At the PBE0-D3(BJ) level, the gas-phase reaction Mg(OtBu)2 → Mg(OH)(OtBu) + Me2C=CH2 (remark: not checked against measurements) shows a reaction enthalpy change, ΔH_rxn (298 K) of 65.0 kJ/mol and an entropy of reaction at 298 K and 1 bar of 186 J/(mol K).
At the r2SCAN-D4//ωB97X-D3(BJ) level, the gas-phase silylation reaction SiH₃N(CH₃)₂ + SiHCl₃ → SiH₃SiCl₃ + HN(CH₃)₂ (remark: not checked against measurements) shows an enthalpy change from reactants to products at 298 K of 41.3 kJ/mol.
At the rev-vdW-DF2//PBE0-D3(BJ) level, the gas-phase reaction AlH2(CH3CH(CH3)O) → AlH2(CH3) + CH3CHO (remark: not checked against measurements) shows a molar enthalpy of reaction at 298 K of 169.3 kJ/mol.
At the ωB97M-V//ωB97X-D3(BJ) level, the gas-phase reaction Ru(C2H5)Cp(CO) + cyclo[NHSiH2NHSiH2] → RuH(cyclo[NSiH2NHSiH2])(C2H5)Cp(CO) (second reactant: a molecular model of a silazane ring of two Si; surface modeled: silicon nitride) (remark: not checked against measurements; a structure keeps a stray imaginary mode; a species has a lower, rearranged form) shows an enthalpy change from reactants to products at 298 K of 51.0 kJ/mol, a reaction Gibbs energy ΔrG at 100 °C and 1 bar of 119.6 kJ/mol, a reaction Gibbs energy ΔrG at 200 °C and 1 bar of 138.7 kJ/mol, a reaction Gibbs energy ΔrG at 300 °C and 1 bar of 157.9 kJ/mol and a reaction Gibbs energy ΔrG at 400 °C and 1 bar of 176.9 kJ/mol.
At the CCSD(T)//ωB97X-D3(BJ) level, the gas-phase silylation NbF5 + SiH4 → Nb(SiH3)F4 + HF (remark: not checked against measurements) shows an enthalpy change from reactants to products at 298 K of 154.2 kJ/mol.
At the r2SCAN-D4//ωB97X-D3(BJ) level, the gas-phase protolysis Ni(tmeda)Cl2 + CH3OH → Ni(tmeda)(CH3O)Cl + HCl (tmeda: tetramethylethylenediamine) (remark: the same calculation in ωB97M-V missed its lab check on transition metals' reaction enthalpies) shows an enthalpy change from reactants to products at 298 K of 95.9 kJ/mol.
At the ωB97M-V//PBE0-D3(BJ) level, the gas-phase reaction GeH3(OEt) → GeH4 + MeCHO (remark: not checked against measurements) shows a reaction enthalpy change, ΔH_rxn (298 K) of 78.6 kJ/mol, a ΔGr at 298 K and 1 bar of 36 kJ/mol, a ΔGr at 500 K and 1 bar of 5 kJ/mol and a ΔGr at 700 K and 1 bar of -24 kJ/mol.
According to CCSD(T)//ωB97X-D3(BJ), the gas-phase reaction CH3CH2SH + cyclo[CH2SiH2CH2SiH2] → CH3CH2SSiH2CH2SiH2CH3 (second reactant: a molecular model of a carbosilane ring of two Si; surface modeled: a low-k organosilicate) (remark: not checked against measurements) has an enthalpy change from reactants to products at 298 K of -137.3 kJ/mol.
According to optB88-vdW//PBE0-D3(BJ), the gas-phase reaction TaCp(CO)4 → TaCp(CO)3 + CO (remark: not checked against measurements; a ground state's spin is unsure) has a molar enthalpy of reaction at 298 K of 225.6 kJ/mol.
According to ωB97M(2)//PBE0-D3(BJ), the gas-phase reaction ScCp2Cl → ScCpCl + Cp (remark: not checked against measurements) has a molar enthalpy of reaction at 298 K of 427.8 kJ/mol.
According to r2SCAN-D4//PBE0-D3(BJ), the gas-phase reaction Nb(NtBu)(OiPr)3 → Nb(NtBu)(OH)(OiPr)2 + propene (remark: not checked against measurements) has a reaction enthalpy change, ΔH_rxn (298 K) of 79.5 kJ/mol.
At the ωB97M(2)//PBE0-D3(BJ) level, the gas-phase reaction Rh(allyl)(CO)2 + H2 → RhH(CO)2 + propene (remark: not checked against measurements) shows a reaction enthalpy change, ΔH_rxn (298 K) of 124.0 kJ/mol.
According to ωB97M-V//ωB97X-D3(BJ), the gas-phase reaction Al(CH3)3 + SiF(OH)(OSiH3)2 → Al(OSiF(OSiH3)2)(CH3)2 + CH4 (second reactant: a molecular model of a silanol beside a fluoride; surface modeled: silica) (remark: not checked against measurements; the new group bends back onto the metal, which a surface may not allow) has an enthalpy change from reactants to products at 298 K of -179.4 kJ/mol, a reaction Gibbs energy ΔrG at 100 °C and 1 bar of -155.0 kJ/mol, a reaction Gibbs energy ΔrG at 200 °C and 1 bar of -148.7 kJ/mol, a reaction Gibbs energy ΔrG at 300 °C and 1 bar of -142.4 kJ/mol and a reaction Gibbs energy ΔrG at 400 °C and 1 bar of -136.0 kJ/mol.
At the ωB97M(2)//PBE0-D3(BJ) level, the gas-phase reaction GaH2Et → GaH3 + C2H4 (remark: not checked against measurements) shows a reaction enthalpy change, ΔH_rxn (298 K) of 113.0 kJ/mol.
According to r2SCAN-D4//PBE0-D3(BJ), the gas-phase reaction Ti(N(CH3)2)4 → TiH(N(CH3)2)3 + CH3NCH2 (remark: not checked against measurements) has a molar enthalpy of reaction at 298 K of 197.6 kJ/mol.
According to ωB97M-V//PBE0-D3(BJ), the gas-phase reaction Ru(MeCp)(dmpd) + H2 → Ru(dmpd)H + MeCpH (dmpd: 2,4-dimethylpentadienyl) (remark: not checked against measurements) has a reaction enthalpy change, ΔH_rxn (298 K) of 296.5 kJ/mol, a ΔGr at 298 K and 1 bar of 273 kJ/mol, a ΔGr at 500 K and 1 bar of 257 kJ/mol and a ΔGr at 700 K and 1 bar of 242 kJ/mol.
At the PW6B95-D3(BJ)//ωB97X-D3(BJ) level, the bimolecular oxidative-addition reaction between NiCl₂(g) and HCl(g) producing NiHCl₃(g) (remark: the same calculation in ωB97M-V missed its lab check on transition metals' reaction enthalpies; a species has a lower, rearranged form) shows an enthalpy change from reactants to products at 298 K of 209.3 kJ/mol.
At the rev-vdW-DF2//PBE0-D3(BJ) level, the gas-phase reaction SiI3N(C(CH3)(NCH(CH3)2))(CH(CH3)2) → SiI2N(C(CH3)(NCH(CH3)2))(CH(CH3)2) + I shows a molar enthalpy of reaction at 298 K of 229.4 kJ/mol.
At the r2SCAN-D4//PBE0-D3(BJ) level, the gas-phase reaction SiClI3 → SiClI + I2 (remark: not checked against measurements) shows a molar enthalpy of reaction at 298 K of 289.9 kJ/mol.
According to PBE0-D3(BJ), the gas-phase reaction Ga(NEtMe)3 + HF → GaF(NEtMe)2 + HNEtMe (remark: not checked against measurements) has a reaction enthalpy change, ΔH_rxn (298 K) of -65.0 kJ/mol and an entropy of reaction at 298 K and 1 bar of 45 J/(mol K).
According to CCSD(T)//ωB97X-D3(BJ), the addition reaction CrO₂Cl₂ + CH₃OH → CrO(CH₃O)(OH)Cl₂ in the gas phase (remark: not checked against measurements) has an enthalpy change from reactants to products at 298 K of 54.0 kJ/mol.
At the PW6B95-D3(BJ)//ωB97X-D3(BJ) level, the gas-phase reaction MoOF4 + SiH3OSiOSiH3 → MoO(SiF(OSiH3)2)F3 (second reactant: a molecular model of a twofold Si, which is a silylene; surface modeled: silica) (remark: not checked against measurements) shows an enthalpy change from reactants to products at 298 K of -206.8 kJ/mol.
According to r2SCAN-D4//PBE0-D3(BJ), the gas-phase reaction Zn(NiPr2)2 → Zn(NHiPr)(NiPr2) + propene (remark: not checked against measurements) has a reaction enthalpy change, ΔH_rxn (298 K) of 78.8 kJ/mol.
According to RPBE//PBE0-D3(BJ), the gas-phase reaction Mo(CH2CHCH2)Cp(CO)2 → Mo(CH2CHCH2)Cp(CO) + CO (remark: the same calculation in ωB97M-V missed its lab check; a ground state's spin is unsure) has a molar enthalpy of reaction at 298 K of 191.9 kJ/mol.